| Formula | Space group | Case | Method | Remark | Result |
|---|---|---|---|---|---|
| wurtzite AlN | P6_3mc | Zr_Al-V_N associate, charge -1, spin 1/2, about Cs symmetry, nucleus: Al with 3 N at 1.92 to 1.95 Å, 2.85 Å from the atom with the most spin, mean of 2 alike | HSE06 hybrid DFT | the isotropic part lacks core polarization | principal ²⁷Al hyperfine coupling of smallest magnitude 183 MHz; ²⁷Al principal hyperfine constant Aii (middle in magnitude) 188 MHz; largest-magnitude principal component of A(²⁷Al) 228 MHz |
| Pd2Si | P-62m | Fe2P structure, under uniaxial tensile stress along [2-1-10] | DFT (PBEsol) | - | true tensile stress at 1% strain 1.11 GPa; true tensile stress at 2.5% strain 2.53 GPa; true tensile stress at 5% strain 4.26 GPa; true tensile stress at 7.5% strain 5.48 GPa; true tensile stress at 10% strain 6.52 GPa; true tensile stress at 11.2% strain 6.77 GPa |
| zircon-type HfSiO4 | - | Mn_Hf, net spin moment: 5 μB for charge +2, 4 μB for charge +1 | HSE06 + one-dimensional multiphonon theory | the spin is unsure; one vibration describes it poorly; such values missed their lab check badly, and real capture can be far faster | hole capture cross-section σp at 300 K via direct multiphonon emission, defect charge q = +1 before capture 1.7e-23 cm²; hole capture cross-section σp at 450 K via direct multiphonon emission, defect charge q = +1 before capture 1.2e-21 cm²; direct multiphonon hole capture coefficient at 300 K for the defect in charge state +1 1e-16 cm³/s; activation energy of the hole capture cross section near 300 K for charge state +1 0.31 eV |
| Th diffusion in fcc Ir along the Σ3 (111) symmetric tilt grain boundary with tilt axis [1-10] | - | - | RPBE | the same calculation in r2SCAN missed its lab check | energy penalty for substitutional occupancy by Th relative to its most stable state there 0.00 eV; relative stability of the Th_Ir–V_Ir pair (energy above the most stable Th state there) 0.34 eV |
| SiO2 on Si0.5Ge0.5(001) strained to Si | - | Si dangling bond (backed by two Si and one Ge, a centre of the Pb family) near the interface, 0.9 Å into the Si0.5Ge0.5 from interface 1, total charge 0, reaction: Si-H + H2O → Si-OH + H2 | HISS | one path at one site in one model; the reactants have a lower arrangement; not checked against measurements | forward energy barrier 1.59 eV; energy of reaction (final minus initial state) -0.43 eV |
| a single Ga adatom on θ-TaN(0001), with a full layer of NH in the places of the next N | - | - | RPBE | the same calculation in r2SCAN+rVV10 missed its lab check on barriers; an idealized termination | hopping barrier along the easiest diffusion direction 0.106 eV |
| amorphous In-Ga-Zn-O (In:Ga:Zn = 2:1:2) | - | O atom (bonded to 2 In and 1 Zn; 1.86 Å from the defect) at interstitial H (charge +1; as a hydroxyl; nearest metals In at 2.5 Å, In at 2.5 Å, In at 2.7 Å, Zn at 3.0 Å and In at 3.3 Å) | r2SCAN meta-GGA | not checked against measurements; a learned potential made the glass; without the cell's charged background, about 0.2 eV higher per unit of positive charge; with the core hole its sign may differ | ΔEB(O 1s, initial state) with respect to the pristine-film O average 0.11 eV; O 1s binding energy shift in the initial-state approximation, relative to the same atom without the defect 0.41 eV |
| P42/nmc-phase HfO2 whose cation sites are 6.25% Gd and whose O sites are 1.56% vacant, the vacancies compensating the dopant | - | -1% biaxial strain relative to the polar phase's (001) plane, lowest-energy orientation for this phase, one Hf30Gd2O63 SQS cell | DFT (PBEsol) | not checked against measurements; the tetragonal cell is distorted, and is tetragonal only on average | middle pseudocubic lattice parameter 5.111 angstrom |
| Si-Si scission by F⁻(aq) (Si model cluster: SiF3-SiH2F) | - | 1 M etchant, 3 more waters treated explicitly, associative channel, distinct from the lowest-lying path found | PBE0-D3(BJ)/SMD//B3LYP-D4 | this method missed its lab check; rough, as a constrained structure stands in for a saddle | Δ‡G at 25 °C (greatest increase from the reactants or any preceding local minimum) 80.8 kJ/mol |
| solid C8H20O2Si (SMILES CC(C)(C)[Si](O)(O)C(C)(C)C) | - | molecular crystal, space group C2/c, Z = 8 in the primitive cell | PBE0-D4//rev-vdW-DF2 | the same calculation in rev-vdW-DF2 missed its lab check on differences between like compounds | static sublimation energy without vibrational contributions 102.6 kJ/mol; enthalpy of sublimation at 298 K, estimated as the static sublimation energy minus 2RT 97.6 kJ/mol; D4 dispersion contribution to the static sublimation energy 75.1 kJ/mol |
| Si(110), with one H on each top Si atom | - | etch step (*Si)(*SiH)2SiI + HI(g) → (*SiH)2SiI2 + *SiH (HI breaking the Si-Si back bond), 1.25 nm² cell | r2SCAN+rVV10 | - | product Si-I bond length (new bond) 2.47 angstrom; product Si-H bond length (new bond) 1.50 angstrom |
| inward O diffusion at Pd(111) | - | most weakly bound O adatom at a coverage of 5.0 atoms/nm² (3 per cell), the rest remaining adsorbed, from its most stable surface site to its most stable subsurface site within 2.15 Å of the surface | r2SCAN+rVV10 + harmonic transition-state theory on rescaled rev-vdW-DF2 geometries and vibrations | not checked against measurements | log10 k (k in s⁻¹) at 200 °C -0.1; log10 k (k in s⁻¹) at 300 °C 2.1; log10 k (k in s⁻¹) at 400 °C 3.7 |
| amorphous indium gallium oxide with an atomic In:Ga ratio of 1:5 | - | O atom (bonded to 1 In and 2 Ga at 1.84 to 2.21 Å), melt-quench model no. 6, without defects | LAK on r2SCAN geometries | such values missed their lab check; a learned potential made the glass | ¹⁷O quadrupolar coupling constant C_Q 5.98 MHz |
| amorphous SiBCN with 8 at.% H (Si28B24N54C8H10 model) | - | reaction B-N + CH3OH → B-OCH3 + H-N of one molecule with one B-N bond, for cleavage of one 1.47 Å bond chosen for its low final-state energy, with attack on B bound to 3 N and the leaving N bridging 3 B at 96° and 118° to the cleaved bond | PBE0-D3(BJ) on r2SCAN+rVV10 geometries | the glass is a bond-switching model; this glass's gap and easiest reactions may be those of defects; the molecule splits at another bond first; the attacked bond doesn't fully break | computed Γ-point electronic gap of the cell in the reaction's final state 4.08 eV |
| O diffusion along the coincident-site W(110)/TiN(111) heterointerface (N-terminated TiN) | - | 14:13 coincidence cell, rotation angle 0.8°, TiN strained by 0.8% and -2.2% | RPBE | the same calculation in r2SCAN missed its lab check; an idealized interface | segregation energy relative to the most stable site in bulk W (negative = favourable) -2.54 eV |
| amorphous In-Ga-Zn-O (In:Ga:Zn = 3:2:1) | - | In atom (with a share of the trapped electrons; neighbours O at 2.15, 2.24 and 2.32 Å; nearest metal Ga at 2.67 Å; 4.01 Å from the defect) at interstitial H (charge -1; as a hydroxyl; nearest metals Ga at 2.4 Å, In at 2.7 Å, Ga at 2.8 Å, Ga at 3.0 Å and Ga at 3.0 Å) | r2SCAN meta-GGA | a learned potential made the glass; metals trap two of the electrons, and in HSE06 such forms are almost never as stable as charge +1 | defect-induced increase in the s-electron population of the atom's sphere 0.26 |
| rock-salt MgO with 4 Ga for Mg and 2 Mg vacancies in 16 formula units | - | lowest arrangement found, stress-free, space group C2/m | DFT (PBEsol) | not checked against measurements | computed VBM–CBM gap 3.6 eV |
| α-cristobalite SiO2(101) with 4.9 single silanols per nm² | - | C atom (in C2H6AlO; bonded to 3 H and O) of the adsorbed product of the step O-AlMe2* + N2O → O-AlMe(OMe)* + N2 (earlier: AlMe3 monomer binds at O-H and loses Me as CH4), coverage 0.61 per nm² | r2SCAN ΔSCF on r2SCAN+rVV10 geometries | its lab check passed, but had no case like this; the product may have lower forms | C 1s binding energy (referenced to the vacuum level of the adsorbate-free surface, calibrated to one measured line) 291.87 eV |
| reaction Ru(C6H6)(tmm)* + O* → Ru(CH2C(CH)CH2)(C6H6)* + OH* on Ru(0001) precovered with 10.1 O per nm² | - | 1.59 nm² cell, tmm: trimethylenemethane | harmonic transition-state theory on RPBE//rev-vdW-DF2 | may be too fast, as any rise to the separated fragments isn't counted | 200 °C forward rate constant per site at unit coverages, log10(k/s⁻¹) 0.0; 300 °C forward rate constant per site at unit coverages, log10(k/s⁻¹) 2.3; 400 °C forward rate constant per site at unit coverages, log10(k/s⁻¹) 3.9 |
| Al(C2H5)2Cl on Al/Sc-terminated Al3Sc(111) | - | - | RPBE//rev-vdW-DF2 | the same calculation in rev-vdW-DF2 missed its lab check on binding energies | free energy of adsorption with harmonic vibrational contributions at 200 °C and 10 Pa 0.80 eV; free energy of adsorption with harmonic vibrational contributions at 300 °C and 10 Pa 1.07 eV; free energy of adsorption with harmonic vibrational contributions at 400 °C and 10 Pa 1.34 eV |
| aminated (001) surface of monoclinic HfO2 with 3.8 bridging NH2 and 3.8 bridging OH groups per nm² | - | O atom (in C6O6W; bonded to C; 3.3 Å above the adsorbate-free surface's top heavy atom; one of 3 alike) of reacted W(CO)6 (turned into C6H2NO6W (with NH2 from the slab, on Hf)), at a coverage of 0.95/nm² | PBEsol ΔSCF on r2SCAN+rVV10 geometries | its lab check passed, but had no case like this; the surface is metastable, as it has a lower form; other products may be lower | O 1s binding energy (referenced to the vacuum level of the adsorbate-free surface, calibrated to one measured line) 537.73 eV; O 1s core-level shift with respect to the substrate line 2.91 eV |
| the reaction Ir(CH2CHCH)* → Ir* + CH2CHCH* on Al/Ir-terminated IrAl(110) precovered with 5.9 Al(CH3) per nm² | - | 1.02 nm² cell | rev-vdW-DF2 | this method missed its lab check on clean surfaces' barriers; the saddle is mainly another motion than the bond's breaking | reverse barrier height, Eb,rev, from products at infinite separation on the surface 1.03 eV |
| added boron atom in amorphous Ru50Ta50 | - | averaged over cells, tunneling neglected | RPBE + harmonic transition-state theory on rescaled r2SCAN geometries and vibrations | not checked against measurements; one hop may have a higher saddle; an unconverged hop may be higher; a learned potential made the glass; may be off by several orders of magnitude | log10 diff. coeff. (m²/s) at 25 °C -37.7; log10 diff. coeff. (m²/s) at 100 °C -31.5; log10 diff. coeff. (m²/s) at 400 °C -20.4 |
| GaAl3P4 | P-43m | Ir on Al's site, an ordered alloy, in the growth that favours it most, with chemical potentials relative to the elements of -1.21 eV for Ir and -0.86 eV for Al | r2SCAN with HSE06 band edges | the defect may not keep this charge in a larger cell; an unsure finite-size correction; not checked against measurements | formation energy E_f of the defect with charge -3 for a Fermi level at the top of the valence band 9.81 eV |
| Ga vacancy (V_Ga) near the heterojunction of pseudomorphic Al0.25Ga0.75N with GaN(0001) | - | 1.0 Å deep in GaN from interface 1, the Ga-polar (0001) face of GaN in contact with Al0.25Ga0.75N, 4-fold N coordinated | TASK | one site in one model; the defect moves or rebonds away from this site; a broken-symmetry spin state; the same calculation in HSE06 missed its lab check | effective Hubbard correlation energy U of the defect at charge +2 -0.90 eV; effective Hubbard correlation energy U of the defect at charge +1 0.47 eV |
| amorphous Ta2O5 network | - | reaction Ta-O + HCl → Ta-Cl + H-O of one molecule with one Ta-O bond, at one Ta–O–Ta linkage of 132°, 1.92 Å breaking bond selected for a low-energy final state, target Ta bonded to 5 O, leaving O to 2 Ta | r2SCAN+rVV10 | a learned potential made the glass; other bonds change too; the molecule splits at another bond first; the attacked bond doesn't fully break | ZPE correction to the reaction energy (from the gas-phase molecule and pristine glass) 0.16 eV |
| amorphous gallium zinc oxide with an atomic Ga:Zn ratio of 1:2 | - | O atom (bonded to 1 Ga and 2 Zn; 3.22 Å from the defect) at an O vacancy holding one H (charge +1; as H on metal; the missing O was bonded to 1 Ga and 3 Zn; nearest metals Zn at 1.8 Å, Zn at 1.9 Å, Zn at 2.8 Å, Ga at 3.0 Å and Zn at 3.2 Å) | r2SCAN meta-GGA | such values missed their lab check; a learned potential made the glass; includes a lasting rearrangement of the glass | ¹⁷O quadrupolar coupling constant C_Q -3.30 MHz; electric field gradient asymmetry parameter 0.83 |
| LaCl3 (10-10) surface | - | reaction La* + 3 Cl* + CH3SH(g) → La vacancy + LaCl2(SCH3)(g) + HCl(g) at a top La atom (originally bonded to 8 Cl), 1.96 nm² supercell | rev-vdW-DF2//r2SCAN+rVV10 | r2SCAN+rVV10 missed its lab check on which materials etch | energy of the overall reaction per atom removed 5.34 eV |
| Mn_4 cluster on the clean TiC(100) surface | - | adsorption only, no surface reaction | r2SCAN+rVV10 | this method missed its lab check | energy of the heaped or upright form relative to the flat-lying form 1.00 eV |
| gaseous TiCp(OMe)2 | - | name: (cyclopentadienyl)dimethoxotitanium | binary-encounter-Bethe (BEB) theory on G0W0 levels//ωB97X-D3(BJ) | not checked against measurements | total electron ionization cross section at 50 eV 24.3 Å²; total electron ionization cross section at 70 eV 25.9 Å²; total electron ionization cross section at 100 eV 25.4 Å²; total electron ionization cross section at 200 eV 20.5 Å²; total electron ionization cross section at 500 eV 12.2 Å²; total electron ionization cross section at 1000 eV 7.46 Å² |
| InGaZnO4 | P2/m | Li_Zn-F_i associate, cation-ordered structure, total magnetic moment 4 μB for q = +2 and 3 μB for q = +1 | HSE06 hybrid DFT | the same atoms are lower as another defect; such energies were too low in their lab check | Eem for electron capture at q = +2 (vertical, if radiative) 1.65 eV; vertical absorption energy for exciting a valence band electron to the defect at charge +2 1.37 eV |
| amorphous gallium zinc oxide with an atomic Ga:Zn ratio of 5:1 | - | O atom (bonded to 2 Ga and 1 Zn; 3.24 Å from the defect) at an O vacancy (charge +2; the missing O was bonded to 2 Ga and 1 Zn; nearest metals Ga at 1.8 Å, Zn at 2.4 Å, Ga at 2.5 Å, Ga at 3.2 Å and Ga at 3.5 Å) | r2SCAN meta-GGA | not checked against measurements; a learned potential made the glass; without the cell's charged background, about 0.2 eV higher per unit of positive charge; with the core hole its sign may differ | ΔEB(O 1s, initial state) with respect to the pristine-film O average 0.01 eV; O 1s binding energy shift in the initial-state approximation, relative to the same atom without the defect 0.33 eV |